r2SCAN run on yavapaiite-type BaGeP2O8, neutral vacant phosphorus site, μ_P at the P-rich limit finished: formation energy without structural relaxation = 16.35 eV, net moment change = 1 μB
r2SCAN run on Rh3P2 in P-4m2, (111) surface, ending in P over Rh finished: outward relaxation of surface P atoms relative to the slab center = -0.13 Å
HSE06 run on In2Se5 in I4/m, (110) surface, ending in half a plane of Se over Se and In2Se2, from the bulk band edges finished: conduction band minimum below the vacuum level = 4.2 eV
HSE06 run on tetragonal HgCu2SiSe4 in I-42m, (112) facet, outermost layer 2 Se, subsurface Se, from the bulk band edges finished: conduction band minimum below the vacuum level = 4.9 eV
r2SCAN run on rhombohedral LuNaS2 in R-3m, (0001) facet, outermost layer a half layer of Na, subsurface S finished: specific surface energy = 0.6 J/m²
r2SCAN run on tetragonal Mn12Dy in I-4m2, (101) facet, outermost layer Mn, subsurface DyMn2 and, on the other side, outermost layer Mn, subsurface 2 Mn finished: mean specific surface energy = 1.77 J/m², mean surface stress (fxx + fyy)/2 (tension positive) = 0.5 N/m
r2SCAN run on rutile GeO2 in P42/mnm, F on O's site next to a vacancy of Ge (remark: F_O–v_Ge(+2) can rearrange into a lower defect; the host may rearrange around F_O–v_Ge(+2); a lower state of F_O–v_Ge(+2) may be missing; F_O–v_Ge(+1) can rearrange into a lower defect; the host may rearrange around F_O–v_Ge(+1); F_O–v_Ge can rearrange into a lower defect) finished: E(2+/+) - E_VBM = -0.30 eV
r2SCAN with HSE06 band edges run on ullmannite-type IrBiS, substitutional bromine on the sulfur site, optimal growth conditions for forming the defect (remark: further charges may be stable) finished: formation energy at the VBM for charge state +1 = 0.78 eV, formation energy at the VBM for charge state 0 = 2.17 eV
r2SCAN run on Ga in Cmce, (001) surface, ending in Ga over Ga finished: vacuum work function = 4.3 eV [observed: Ga (Cmce): work function 4.32 eV (polycrystal, photoelectric effect)]
r2SCAN run on tetragonal Mn3Ba2Sb2O2 in I4/mmm, (103) facet, outermost layer a half layer of MnO, subsurface BaMn finished: specific surface energy = 0.7 J/m²
HSE06 run on anatase TiO2 in I41/amd, Fe on Ti's site finished: E(2+/+) - E_VBM = 0.77 eV, E_CBM - E(2+/+) = 2.90 eV, E(+/0) - E_VBM = 0.84 eV, E_CBM - E(+/0) = 2.84 eV, E(0/−) - E_VBM = 0.96 eV, E_CBM - E(0/−) = 2.71 eV
r2SCAN run on tetragonal ZrSiSe in P4/nmm, arsenic dissolved at low concentration (remark: it replaces Se) finished: dissolution energy at saturation = 0.17 eV, ΔV = -0.8 Å³ per solute atom
HSE06 run on triclinic Mo2Ag2O7, interstitial hydrogen atom (remark: further charges may be stable) finished: E(+/0) - E_VBM = 2.28 eV, E_CBM - E(+/0) = 0.80 eV
HSE06 run on baddeleyite-type HfO2, pair made of an interstitial lithium atom and substitutional scandium on the hafnium site finished: binding energy Eb (EF at midgap, isolated defects minus complex) = 0.54 eV, binding energy Eb (neutral defects, isolated defects minus complex) = 5.42 eV
r2SCAN with HSE06 band edges run on rhombohedral Ta4Na2O11 in R-3c, substitutional carbon on the oxygen site, atomic position 18e: 0.75, 0, 0.25 finished: 0–0 transition energy for electron capture starting from charge state +3 = 2.54 eV, relaxation energy E_rel (electron capture, initial charge +3) = 1.74 eV
r2SCAN run on Al2O3 in C2/m, As migration by the interstitial mechanism, θ-phase, charge -1 finished: migration barrier Em in the [0 1 0] direction = 0.26 eV, upper limit of the migration energy within the (2 0 -1) plane = 3.18 eV
r2SCAN+rVV10 run on triclinic Ti2Se9 in P-1, (10-1) facet, outermost layer Se, subsurface Se and Se finished: calculated energy gap at the surface = 0.77 eV
r2SCAN+rVV10 run on monoclinic AsTeSe4 in C2/m, (201) facet, outermost layer a half layer of Te, subsurface Se finished: vacuum work function = 4.7 eV
r2SCAN with HSE06 band edges run on monoclinic MoLiRbO4 in Cc, vacant lithium site finished: E(0/−) - E_VBM = 1.71 eV, E_CBM - E(0/−) = 4.43 eV
r2SCAN with HSE06 band edges run on YScO3 in Ibca, Zr on Sc's site, site 8c at 0.46 0 0.25 finished: number of unpaired electrons (q = +1) = 0.00, number of unpaired electrons (q = 0) = 1, number of unpaired electrons (q = -1) = 0.00, number of unpaired electrons (q = -2) = 1, number of unpaired electrons (q = -3) = 0.00
r2SCAN with HSE06 band edges run on M-TaYO4 in C2/c, substitutional chlorine on the oxygen site, 8f site, fractional coordinates 0.16, 0.29, 0.66 (remark: further charges may be stable) finished: zero-phonon line (ZPL) for hole capture at q = 0 = 4.26 eV, relaxation energy for hole capture in charge state 0 = 1.02 eV, average vibrational quantum for hole capture by a center of charge 0 = 66 meV, lower bound on the Huang–Rhys factor S for hole capture in charge state 0 = 15.6, ΔEb (classical, nonradiative hole capture, q = 0) = 2.55 eV, Eem (radiative h⁺ capture, initial charge 0) = 3.23 eV
HSE06 run on C24H22Na2O12P4 in P-1, (110) surface, ending in H (out of H3C2PO) over 2 O, HO, half a plane of H, half a plane of H, HC, P, H2C2PO (out of H3C2PO) and C, from the bulk band edges finished: conduction band minimum below the vacuum level = 3.6 eV
r2SCAN with HSE06 band edges run on orthorhombic Lu2CaO4 in Pnma, vacant oxygen site, Wyck. 4c, x/a = 0.49, y/b = 0.25, z/c = 0.29 (remark: further charges may be stable) finished: E(2+/+) - E_VBM = 3.03 eV, E_CBM - E(2+/+) = 2.31 eV, E(+/0) - E_VBM = 4.00 eV, E_CBM - E(+/0) = 1.34 eV
HSE06 run on hexagonal BaAl2O4 in P63, Cl on O's site, site 6c at 0.18 0.68 0.74 finished: E(+/−) - E_VBM = 4.63 eV, E_CBM - E(+/−) = 1.17 eV
r2SCAN run on orthorhombic IrErSi in Pnma, (101) facet, outermost layer Er2Si, subsurface Ir finished: specific surface energy = 1.4 J/m²
r2SCAN with HSE06 band edges run on monoclinic Li2O2 in C2/m, vacant oxygen site, μi fixed by the host's decomposition phases finished: defect formation energy at mid-gap = 0.71 eV
r2SCAN with HSE06 band edges run on monoclinic WZnSr2O6, substitutional nitrogen on the oxygen site, atomic position 4e: 0.27, 0.72, 0.03 (remark: The perfect crystal gains by a distortion that a defect or a carrier set off in another calculation, so it is probably unstable at 0 K, and these numbers are for the undistorted form) finished: free-to-bound emission linewidth at room temperature (electron capture in charge state 0) = 0.75 eV
r2SCAN on a learned potential's paths run on orthorhombic Ta2CaO6, oxygen vacancy (Va(O)) diffusion, ion charge: -2, path: the easiest that leads in all three directions finished: 3D migration barrier = 1.33 eV
HSE06 run on rhombohedral CoLa2Ba2Te2O12 in R-3, (01-15) facet, outermost layer O (out of TeO3), subsurface LaO2, Ba, O, TeO2 (out of TeO3), Co, TeO3, O, Ba, LaO2, LaO2, Ba, O, TeO3 and Co, from the bulk band edges finished: ionization potential (IP) = 6.0 eV
r2SCAN run on cubic In7Pt3 in Im-3m, neutral vacant platinum site, μ_Pt at the Pt-rich limit finished: defect formation enthalpy ΔHf = 2.2 eV
r2SCAN with HSE06 band edges run on monoclinic Al2Ge2O7 in C2/c, substitutional gallium on the germanium site finished: number of unpaired electrons (q = +1) = 0.00, number of unpaired electrons (q = 0) = 1, number of unpaired electrons (q = -1) = 0.00
HSE06 run on orthorhombic Pt2PdZnO6 in Cmmm, (021) facet, outermost layer 2 O, subsurface O, from the bulk band edges finished: ionization potential (IP) = 6.8 eV